Computed values

ordered Ge0.25Si0.75 (space group P-4m2, No. 115), molybdenum atom occupying a germanium lattice site, ordered phase of the alloy / r²SCAN / distance from the Mo atom to its nearest neighbour, Si (charge 0): 2.45 Å / displacement of the Mo atom from the lattice site (charge 0): 0.05 Å / distance from the Mo atom to its nearest neighbour, Si (charge -1): 2.41 Å / displacement of the Mo atom from the lattice site (charge -1): 0.03 Å
diamond cubic Si (space group Fd-3m), interstitial Mo / DD-RSH-CAM / distance from the Mo atom to its nearest neighbour, Si (charge +1): 2.40 Å / distance from the Mo atom to its nearest neighbour, Si (charge 0): 2.40 Å